| crystal | symmetry | functional | remark | result |
|---|---|---|---|---|
| tetragonal AuPt3Ba2Si4 | P-4m2 | DFT-r2SCAN | - | perceptual lightness L* 81; a* -3; b* coordinate in CIELAB colour space 13; chroma C* 14 |
| tetragonal CoMo4Ta5 | P4/mmm | DFT-r2SCAN | - | ρλ along the worst axis 18.2 ×10⁻¹⁶ Ω m²; current spin polarisation P -5 % |
| RaZn2P2 | I4/mmm | r2SCAN shifted to the HSE06 gap | - | n_∞ 3.12; electronic part of the relative permittivity (ε_el) 9.71; real refractive index (589 nm) 3.42; static electronic birefringence 0.115; birefringence Δn at 589 nm 0.069; direct absorption onset at α = 1 μm⁻¹ 1.19 eV |
| orthorhombic CuPd6Fe2 | Fmmm | DFT-r2SCAN | - | volume dependence of the magnetic moment, ∂ln m/∂ln V 0.15; bulk modulus 175 GPa |
| tetragonal Ag4MgSr2Ge3 | P-4m2 | DFT-r2SCAN | - | volume-normalized absorption cross section of a small nanosphere in water (400–700 nm) 26 μm²/μm³; volume-normalized absorption cross section of a small nanosphere in water (700–1350 nm) 6.9 μm²/μm³ |
| tetragonal In3Pd4Hf | I4/mmm | DFT-r2SCAN | - | reflectivity (450 nm) 45 %; reflectivity (550 nm) 55 %; reflectivity (633 nm) 55 %; reflectivity (650 nm) 56 % |
| orthorhombic Ga13Ta5 | Cmmm | DFT-r2SCAN | - | Ta 5d PDOS per atom integrated over occupied states 4.3; Ta 5d-band center vs. E_F (occupied states) -2.50 eV; Ga 4s PDOS per atom integrated over occupied states 1.0; Ga 4s-band center vs. E_F (occupied states) -6.94 eV; Ga 4p PDOS per atom integrated over occupied states 2.1; Ga 4p-band center vs. E_F (occupied states) -4.25 eV |
| orthorhombic Sr3GeAs4 | Pnma | r2SCAN+rVV10 shifted to the HSE06 gap | - | n_∞ 3.50; electronic part of the relative permittivity (ε_el) 12.3; real refractive index (589 nm) 4.02; static electronic birefringence 0.653; birefringence Δn at 589 nm 0.550; direct absorption onset at α = 1 μm⁻¹ 1.23 eV |
| trigonal Hf2N | P-3m1 | DFT-r2SCAN | - | EFG V_zz (Hf) -2.86 ×10²¹ V/m²; Hf-site field-gradient asymmetry parameter 0.00; unsigned quadrupole coupling constant (QCC) of Hf 233 MHz; highest zero-field quadrupole resonance frequency of the Hf nuclei 50.0 MHz; EFG V_zz (N) -0.37 ×10²¹ V/m²; N-site field-gradient asymmetry parameter 0.00 |
| monoclinic Tl2Cs2Sb | C2/c | DFT-HSE06 | - | theoretical minimum direct band gap 0.52 eV |
| tetragonal CoFe4Si | P4/mmm | DFT-r2SCAN | - | mean Bader charge on iron atoms 0.04 e; mean Bader charge on cobalt atoms -0.24 e; mean Bader charge on silicon atoms 0.07 e |
| rhombohedral Al9Y2La | R-3m | DFT-r2SCAN | - | density of electronic states at ε_F 0.44 per eV per atom |
| monoclinic Ru3LaBa4O12 | Cm | DFT-r2SCAN | - | theoretical band gap E_g 0.46 eV |
| Bi2CuFeO6 | R3 | DFT-HSE06 | - | theoretical minimum direct band gap 1.68 eV; theoretical band gap in the presence of spin-orbit coupling 1.29 eV |
| orthorhombic NpI2Cl3 | Imm2 | r2SCAN+rVV10 shifted to the HSE06 gap | - | n_∞ 2.42; electronic part of the relative permittivity (ε_el) 5.86; real refractive index (589 nm) 2.44; static electronic birefringence 0.992; birefringence Δn at 589 nm 1.254; direct absorption onset at α = 1 μm⁻¹ 0.73 eV |
| monoclinic TlK3F6 | P21/c | DFT-r2SCAN | - | heat of formation -2.66 eV/atom |
| monoclinic Ir4RuCr | C2/m | DFT-HSE06 | - | theoretical band gap E_g 0.00 eV |
| tetragonal AgPd4La2As3 | P-4m2 | DFT-r2SCAN | - | interband ε_2 averaged over 800–2500 nm 25 |
| monoclinic Eu2K5Si4O13F | P21/m | DFT-r2SCAN | - | EFG V_zz (F) 2.65 ×10²¹ V/m²; F-site field-gradient asymmetry parameter 0.14 |
| tetragonal CuMn2Zr3 | P4/mmm | DFT-r2SCAN | - | local magnetic moment on Mn 3.71 μ_B; local magnetic moment on Cu -0.03 μ_B |
| orthorhombic Nd3SbO7 | Cmcm | DFT-r2SCAN | 4f levels left out | formation energy relative to the convex hull 0.0 meV atom⁻¹; mass per unit volume 6.88 g/cm3; ΔE_f with SOC -3.095 eV/atom |
| rhombohedral CoFe3Hf2 | R-3m | DFT-r2SCAN | - | Fermi-level density of states g(E_F) in the presence of SOC 0.56 per eV per atom; cohesive energy E_c including the spin-orbit interaction 5.35 eV/atom |
| tetragonal PtRuZr2Sb2 | I-42d | DFT-r2SCAN | - | elastic stiffness constant C11 235 GPa; elastic stiffness constant C12 106 GPa; elastic stiffness constant C13 105 GPa; elastic stiffness constant C33 238 GPa; elastic stiffness constant C44 70.8 GPa; elastic stiffness constant C66 69.6 GPa |
| orthorhombic SnNiMg4 | Immm | DFT-r2SCAN | - | volume per atom 20.4 Å³ per atom |